{"formula": "Ba2 O1 Sr1 Tl1", "sg": "P4/mmm, #123", "xc": "LDA", "N(E) within ~0.2 eV of E_F [states/eV per atom]": 0.640, "Voigt–Reuss–Hill shear modulus [GPa]": 24.71, "VRH-averaged elastic modulus E [GPa]": 62.51, "elastic stiffness coefficient c11 [GPa]": 75.26, "elastic stiffness coefficient c12 [GPa]": 17.72, "elastic stiffness coefficient c13 [GPa]": 34.03}
{"formula": "Sc1 Zr8", "sg": "P6/mmm, #191", "xc": "HSE06", "N(E) within ~0.2 eV of E_F [states/eV per atom]": 0.436}